DFT results

According to SevenNet-l3i5 (machine-learned potential), RuCo2PdSi8 (P4/mmm) (remark: doubtful: it relaxed to a cell whose proportions differ from the given one's by over 8%) has a lowest ω_opt(Γ) (< 0 if imaginary) of -34.20 cm-1. According to MACE-MPA-0 (machine-learned potential), W2MoSi6 (No. 21) (+1.6% equibiaxial strain in (100)) has a lowest ω_opt(Γ) (< 0 if imaginary) of 116.3 cm-1. At the MACE-MPA-0 (machine-learned potential) level, hexagonal LuSi2 (+0.5% equibiaxial strain in (0001)) shows a lowest ω_opt(Γ) (< 0 if imaginary) of 139.9 cm-1. At the DFT (PBEsol) level, MgZn2S3 (P3m1) shows a lowest ω_opt(Γ) (< 0 if imaginary) of 55.47 cm-1, a ⟨ε_∞⟩ of 5.374, a static refractive index n(0) averaged over directions of 2.318 and a linear birefringence (e-ray index minus o-ray index) of -0.037. According to MACE-MPA-0 (machine-learned potential), HfZr2TiO8 (No. 121) (-2% equibiaxial strain in (110)) has a lowest ω_opt(Γ) (< 0 if imaginary) of 59.63 cm-1. According to PET-MAD-S 1.6 (machine-learned potential), AlN (No. 194) (ε = +1.5% along [11-20], all other strain components zero) has a lowest ω_opt(Γ) (< 0 if imaginary) of 172.6 cm-1. At the SevenNet-l3i5 (machine-learned potential) level, ZrW2VSi4 (No. 6) shows a lowest ω_opt(Γ) (< 0 if imaginary) of 83.43 cm-1. At the DFT (PBEsol) level, LiNbO3 (No. 99) (+1.12% shear, axes [001] and [110]) shows a lowest ω_opt(Γ) (< 0 if imaginary) of 166.1 cm-1. At the DFT (PBEsol) level, Ga3AlAs4 (P3m1) (+3.6% uniaxial strain along [0001]) shows a lowest ω_opt(Γ) (< 0 if imaginary) of 48.74 cm-1. At the MACE-MPA-0+D3(BJ) (machine-learned potential) level, YAlS3 (R32) shows a lowest ω_opt(Γ) (< 0 if imaginary) of 97.57 cm-1. At the MACE-MPA-0 (machine-learned potential) level, MgTaO3 (No. 221) shows a lowest ω_opt(Γ) (< 0 if imaginary) of -205.9 cm-1. At the DFT-LDA level, TaMnCoAl (No. 216) shows a lowest ω_opt(Γ) (< 0 if imaginary) of 205.6 cm-1. At the DFT (PBEsol) level, HfTaB2 (No. 123) shows a lowest ω_opt(Γ) (< 0 if imaginary) of 139.5 cm-1. At the PBE+D3(BJ) level, SnCl4 (No. 13) shows a lowest ω_opt(Γ) (< 0 if imaginary) of 42.28 cm-1, a ⟨ε_∞⟩ of 3.479 and a static refractive index n(0) averaged over directions of 1.865. According to MACE-MPA-0 (machine-learned potential), Pb2ZrHfO6 (I4mm) has a lowest ω_opt(Γ) (< 0 if imaginary) of -65.80 cm-1. According to DFT (PBEsol), Cs3Rb2Br2I3 (No. 139) has a lowest ω_opt(Γ) (< 0 if imaginary) of 11.99 cm-1. At the DFT (r2SCAN) level, ordered AlP0.75As0.25 (No. 38) shows a lowest ω_opt(Γ) (< 0 if imaginary) of 93.25 cm-1. According to PET-MAD-S 1.6 (machine-learned potential), ordered In0.5Ga0.5N (No. 156) (+0.5% equibiaxial strain in (10-10)) has a lowest ω_opt(Γ) (< 0 if imaginary) of 111.2 cm-1. At the r2SCAN+D3(BJ) level, WMoS4 (P-6m2) (+1.5% uniaxial strain along [0001]) shows a lowest ω_opt(Γ) (< 0 if imaginary) of 26.14 cm-1. At the DFT-LDA level, Heusler Co2MnSi (No. 225) shows a lowest ω_opt(Γ) (< 0 if imaginary) of 267.6 cm-1. According to AM05, B2 CoGa (Pm-3m) (-1.2% uniaxial strain along [110]) has a lowest ω_opt(Γ) (< 0 if imaginary) of 239.5 cm-1. At the GFN1-xTB (tight binding) level, ordered Sn0.25Si0.25Ge0.5 (No. 122) shows a lowest ω_opt(Γ) (< 0 if imaginary) of 40.56 cm-1. At the DFT (PBE) level, InAl2N3 (No. 71) (using the GaAl2N3 cell parameters) shows a lowest ω_opt(Γ) (< 0 if imaginary) of 162.8 cm-1. At the DFT (PBEsol) level, PbZrO3 (Pm-3m) (on the lattice of PbTiO3) shows a lowest ω_opt(Γ) (< 0 if imaginary) of -220.4 cm-1. At the DFT-LDA level, B20 CoSi shows a lowest ω_opt(Γ) (< 0 if imaginary) of 208.4 cm-1. At the MEAM (force field) level, h-TiAl2 (+2.25% uniaxial deformation along [001]) shows a lowest ω_opt(Γ) (< 0 if imaginary) of 190.1 cm-1. At the DFT (PBEsol) level, ordered Ga0.5Al0.5P (No. 10) shows a lowest ω_opt(Γ) (< 0 if imaginary) of 71.99 cm-1. At the DFT (PBEsol) level, CaZn2P2 (P-3m1) (+0.75% biaxial strain in the (11-20) plane) shows a lowest ω_opt(Γ) (< 0 if imaginary) of 90.09 cm-1. According to MACE-MPA-0 (machine-learned potential), NaAgLu2O4 (No. 119) has a lowest ω_opt(Γ) (< 0 if imaginary) of 40.68 cm-1. At the DFT (r2SCAN) level, hexagonal-diamond Ge (P63/mmc) (+1.5% biaxial strain in the (0001) plane, other dimensions held) shows a lowest ω_opt(Γ) (< 0 if imaginary) of 58.29 cm-1. According to GFN1-xTB (tight binding), InGaAlAs3 (No. 156) (+0.75% uniaxial deformation along [11-20]) has a lowest ω_opt(Γ) (< 0 if imaginary) of 13.68 cm-1. At the MACE-MPA-0 (machine-learned potential) level, Hf2ZrSiS8 (No. 8) shows a lowest ω_opt(Γ) (< 0 if imaginary) of 24.04 cm-1.